Computed values

With DFT-LDA, we obtain for A15 trimolybdenum silicide (+4.5% shear deformation between [110] and [001]) a calculated Eg of 0.00 eV. When unstrained Mo3Si (Pm-3n) is measured, the band gap is 0 eV (a metal, no gap).

With HSE, we obtain for ScIn2AlO6 (space group R3) (+2.4% biaxial strain in the (0001) plane) a calculated minimum vertical band gap of 4.256 eV.

With PBE+D3(BJ), we obtain for hexagonal NbSSe (space group P-6m2, hexagonal) (under uniaxial strain of +1.5% in the [0001] direction) a unit cell dimension a of 3.358 Å, a c of 24.05 Å, a ρ_calc of 5.769 g/cc, an average nearest-neighbor distance of 2.520 Å, a d_min(Nb–first shell) of 2.463 Å and a distance from niobium to the furthest atom in its first coordination sphere of 2.598 Å.

Calculations on alpha-CsPbI3 (space group Pm-3m) (at 2 GPa) with GGA-PBE yield a unit cell dimension a of 6.181 Å, a ρ_calc of 5.070 g/cc, an average nearest-neighbor distance of 3.346 Å, a d_min(I–first shell) of 3.090 Å, a distance from iodine to the furthest atom in its first coordination sphere of 3.090 Å and a (V − V0)/V0 of -9.869 %. Experimentally, CsPbI3 (cubic perovskite, Pm-3m) at ambient pressure has a = 6.289 Å.

Calculations on monoclinic Pb4SSe2Te (space group Cm, monoclinic) (under biaxial strain of -0.75% in the (100) plane) with GGA-PBEsol (remark: doubtful: the gap is so narrow that the bands may be inverted) yield an effective mass of electrons of 0.11 m₀.

Calculations on trigonal Ta4CN3 (space group P-3m1, trigonal) with GGA-PBEsol yield an average volume per atom of 10.8 Å³/atom.

With GGA-PBE, we obtain for tetragonal Ni2PtPd (space group I4/mmm, tetragonal) an electronic density of states near the Fermi level (within about 0.2 eV) of 1.503 states/eV per atom, an average vF of 2.547 10⁵ m/s, a spin polarisation in the vicinity of the Fermi level of -66.22 %, a maximum site-projected spin moment of 0.765 μB, a free-carrier plasma energy averaged over all directions of 5.977 eV and an in-plane Drude plasma frequency of 6.112 eV.

With SevenNet-l3i5+D3(BJ) (machine-learned potential), we obtain for monoclinic SnSiGeAs4 (space group P2, monoclinic) (under biaxial strain of -0.5% in the (001) plane) an average volume per atom of 24.1 Å³/atom.

Calculations on cubic ordered Al0.75Ga0.25As (space group P-43m, cubic) (under biaxial strain of -0.75% in the (111) plane) with GGA-PBEsol (remark: doubtful) yield a static dielectric constant of 12.4.

Calculations on a freestanding sheet of molybdenum disulfide with HSE yield a valence band maximum below the vacuum level of 6.34 eV.

Calculations on Sn2Ge2SeTe3 (space group Cm) (+0.75% uniaxial strain along [001]) with r²SCAN yield an average volume per atom of 29.6 Å³/atom.

Calculations on rhombohedral lithium antimonate (space group R-3, rhombohedral) with GGA-PBEsol (remark: without LO-TO splitting) yield a top zone-centre optical mode of 630 cm-1.

Calculations on L12 TaIr3 (space group Pm-3m) with GGA-PBE yield a heat of formation of -0.68 eV/atom.

Calculations on FePtNi6 (space group Cmcm) with GGA-PBE yield a net magnetization of 0.89 μB/atom.

Calculations on Pt3TeSSe4 (space group Cm) with GGA-PBE yield an electronic density of states near the Fermi level (within about 0.2 eV) of 0.256 states/eV per atom.

Calculations on Mn3Ga (space group Pm-3n) with WC (remark: not the ground state; doubtful: it includes the strain energy of another functional's geometry) yield a heat of formation of -0.02 eV/atom.

Calculations on tetragonal BaAl4 (space group I4/mmm, tetragonal) (under biaxial strain of +1.5% in the (001) plane) with r²SCAN yield a unit cell dimension a of 4.636 Å, a c of 11.21 Å, a ρ_calc of 3.381 g/cc, an average nearest-neighbor distance of 2.880 Å, a d_min(Ba–first shell) of 3.543 Å and a distance from barium to the furthest atom in its first coordination sphere of 3.637 Å. In experiments on unstrained BaAl4 (I4/mmm), the density is 3.54 g/cm³ (X-ray density). In experiments on unstrained BaAl4 (body-centred tetragonal, I4/mmm), a = 4.54, c = 11.16 Å.

With GGA-PBEsol, we obtain for trigonal Ga2AlP3 (space group P3m1, trigonal) (under biaxial strain of -1.2% in the (0001) plane) a unit cell dimension a of 3.808 Å, a c of 18.98 Å, a ρ_calc of 3.612 g/cc, an average nearest-neighbor distance of 2.342 Å, a d_min(Ga–first shell) of 2.340 Å and a distance from gallium to the furthest atom in its first coordination sphere of 2.357 Å.

With GGA-PBE, we obtain for orthorhombic HfWSbP (space group Imm2, orthorhombic) (under biaxial strain of -1.2% in the (001) plane) an average volume per atom of 18.7 Å³/atom.

With r²SCAN, we obtain for CdNi3Zn4O8 (space group P3m1) a maximum site-projected spin moment of 1.660 μB.

Calculations on orthorhombic Cd2Hg2SSeTe2 (space group Pmm2, orthorhombic) with r²SCAN yield a ρ_calc of 6.571 g/cc, an average nearest-neighbor distance of 2.672 Å, a unit cell dimension a of 4.472 Å, a b lattice parameter of 8.957 Å, a c of 6.260 Å and an average nearest-neighbor distance at the 4-coordinate Hg site of 2.742 Å.

Calculations on triclinic CuPbF6 (space group P-1, triclinic) (+2.25% shear deformation between [001] and [100]) with HSEsol yield a maximum site-projected spin moment of 0.847 μB.

With Stillinger-Weber (force field), we obtain for orthorhombic CdZnSSe (space group Pmm2, orthorhombic) (under biaxial strain of +2.25% in the (100) plane) an average volume per atom of 24.4 Å³/atom.

Calculations on rhombohedral FeCoC2O6 (space group R-3, rhombohedral) with SevenNet-l3i5 (machine-learned potential) (remark: without LO-TO splitting) yield a top zone-centre optical mode of 1285 cm-1.